DFT results

With MS1, we obtain for LaCoGa₃ in I4mm (cell parameters taken from LaCoSi₃) a density of states within about 0.2 eV of the Fermi level of 0.709 states/eV per atom.
With DFT-LDA, we obtain for La₂Fe₂Al₂C in C2/m ((001) in-plane biaxial strain of +1.6%) a density of states within about 0.2 eV of the Fermi level of 0.735 states/eV per atom, an energy relative to the unstrained cell of 4.591 meV/atom and a mean in-plane stress, positive in tension of 2.536 GPa.
Calculations on RhPtNiAl₃ in P3m1 with DFT-LDA yield a density of states within about 0.2 eV of the Fermi level of 0.509 states/eV per atom.
With HSE, we obtain for V₄Ta in R-3m a density of states within about 0.2 eV of the Fermi level of 1.260 states/eV per atom.
With r²SCAN+SOC, we obtain for TaAu in Cmme a density of states within about 0.2 eV of the Fermi level of 0.684 states/eV per atom and a mean Fermi velocity of 4.887 10⁵ m/s.
Calculations on RuCd2 in P4/mmm with r²SCAN (remark: doubtful: the cells may be in different spin or electronic states, so their differences needn't come from the stated change) yield a density of states within about 0.2 eV of the Fermi level of 0.549 states/eV per atom and a mean Fermi velocity of 5.323 10⁵ m/s.
With BLYP, we obtain for Y₄ZnSi₃ in P4/mmm a density of states within about 0.2 eV of the Fermi level of 0.822 states/eV per atom.
With vdW-DF-cx, we obtain for MoV₂S₆ in R-3 (cell parameters taken from MoSn₂S₆) a density of states within about 0.2 eV of the Fermi level of 0.780 states/eV per atom, a spin polarisation near the Fermi level of 95.41 % and a largest spin moment on one atom of 1.495 μB.
Calculations on Mo₃Co₃Al₂ in R32 (under an applied pressure of 4 GPa) with r²SCAN+rVV10 yield a density of states within about 0.2 eV of the Fermi level of 0.825 states/eV per atom.
With GGA-PBEsol, we obtain for Zr2Cu2GeSiAs2 in P-4m2 a density of states within about 0.2 eV of the Fermi level of 0.164 states/eV per atom, a shear modulus (Hill average) of 82.23 GPa, a Young's modulus (Hill average) of 205.3 GPa, an elastic constant C11 of 251.8 GPa, an elastic constant C12 of 86.05 GPa and an elastic constant C13 of 91.33 GPa.
Calculations on IrRu₂ in I4/mmm (cell parameters taken from IrPt₂) with HSE yield a density of states within about 0.2 eV of the Fermi level of 0.813 states/eV per atom and a mean Fermi velocity of 6.539 10⁵ m/s.
Calculations on Ti2Rh6B in Fm-3m with vdW-DF3-opt1 yield a density of states within about 0.2 eV of the Fermi level of 0.578 states/eV per atom.
Calculations on SnTe in Pnma (-2% biaxial strain in the (100) plane) with DFT-LDA yield a density of states within about 0.2 eV of the Fermi level of 0.055 states/eV per atom.
With WC, we obtain for TiCuCoAl in F-43m a density of states within about 0.2 eV of the Fermi level of 0.884 states/eV per atom and a mean Fermi velocity of 2.487 10⁵ m/s.
With HSE, we obtain for InGa₂Zn in R-3m a density of states within about 0.2 eV of the Fermi level of 0.333 states/eV per atom and a mean Fermi velocity of 14.41 10⁵ m/s.
Calculations on CuAg₃ in Pm-3m with GGA-PBEsol yield a density of states within about 0.2 eV of the Fermi level of 0.266 states/eV per atom, a shear modulus (Hill average) of 39.12 GPa, a Young's modulus (Hill average) of 106.5 GPa, an elastic constant C11 of 156.0 GPa, an elastic constant C12 of 114.4 GPa and an elastic constant C44 of 59.62 GPa.